| crystal | system | method | average Born effective charge of Zr [e] | average Born effective charge of O [e] |
|---|---|---|---|---|
| monoclinic (P21/c) ZrO2 | clamped to the polar phase's (001) plane at +1% biaxial strain, in its own lowest orientation | r2SCAN+rVV10 | 5.30 | -2.65 |